First-principles data

| Crystal | Case | Functional | Remark | log10 of the net turnover frequency in s⁻¹ at 150 °C, neglecting competing reactions | log10 of the net turnover frequency in s⁻¹ at 250 °C, neglecting competing reactions | log10 of the net turnover frequency in s⁻¹ at 350 °C, neglecting competing reactions |
|---|---|---|---|---|---|---|
| OH-terminated amorphous SiO2 (4.1 OH nm⁻²) | reaction O-H* + Hf(NMe2)4 → O-Hf(NMe2)3* + HNMe2 (Hf(NMe2)4 = tetrakis(dimethylamido)hafnium) at a full inhibitor layer of butylphosphonic acid (bound by BuPO3H2 + OH* → PC4H10O3* + H2O; 3.4 per nm²), less one molecule per cell,, A = 1.45 nm², P = 10 Pa | transition-state theory on optB88-vdW//r2SCAN+rVV10 | not checked against measurements; a higher saddle may lie on the way; an unconfirmed saddle; one patch of a glass that a learned potential made; the separated products may be too high; the slab has a lower form; with estimated vibrations | 4.1 | 4.1 | 4.0 |